Computed values

Within r²SCAN, WP [P6₃/mmc, no. 194] is found to have a formation energy from the elements of 0.26 eV/atom.